Computed values

Calculations on Al2Cu3Ti [No. 194] with DFT-r2SCAN yield a modulus of elasticity in shear of 67 GPa and an elastic modulus of 174 GPa.
Calculations on NiPt3Si4 [P21/m] with DFT (LDA) yield a modulus of elasticity in shear of 85 GPa and an elastic modulus of 223 GPa.
Calculations on B2Ir2La3N3 [No. 139] with DFT-r2SCAN yield a modulus of elasticity in shear of 75 GPa and an elastic modulus of 198 GPa.
With DFT-r2SCAN, we obtain for CoGaHf4 [No. 124] a modulus of elasticity in shear of 33 GPa and an elastic modulus of 92 GPa.
With DFT-r2SCAN, we obtain for B2 GdRh a modulus of elasticity in shear of 30 GPa and an elastic modulus of 84 GPa.
With DFT-r2SCAN, we obtain for B2Ni3O6 [No. 58] a modulus of elasticity in shear of 82 GPa and an elastic modulus of 212 GPa.
Calculations on Mg2Nb2O7 [No. 14] with DFT-r2SCAN yield a modulus of elasticity in shear of 39 GPa and an elastic modulus of 99 GPa.
With DFT-PBEsol, we obtain for AlHf2N MAX phase a modulus of elasticity in shear of 116 GPa and an elastic modulus of 283 GPa.